DFT results

CoPt2Ni (Pmmm), -1.5% biaxial strain in the (001) plane by GGA-PBEsol => V/N 13 Å3/atom